[DFT (r2SCAN)] (110) FeHf2In surface in P4/mmm, No. 123, 10.7 Å thin film: E_surf = 1.53 J/m2
[HSE12+SOC] CaLa2Ir in R-3m, (11-20) surface, 4.1 Å film (remark: doubtful: it includes the strain energy of another functional's geometry): E_surf = 0.81 J/m2
[DFT (r2SCAN)] RaCoO6At in P312, (11-20) surface, 10.4 Å film: E_surf = 0.74 J/m2
[MACE-MPA-0 (machine-learned potential)] (001) Ir8Ni3 surface in C2/m, No. 12, 9.3 Å thin film: E_surf = 3.10 J/m2